Computed values

- Si(100)-(2×1), with one H on each dimer atom, one impact of a neutral 50 eV Ar atom, incident along the normal, on a line that passes 1.92 Å from Si 1.2 Å below the top and 0.14 Å from Si 2.5 Å below the top, slab at 0 K, at the moment of the greatest force on the projectile: DFT (r2SCAN) (remark: not checked against measurements; one trajectory, not a mean) potential energy (relative to the slab at rest and the projectile far away) 24.43 eV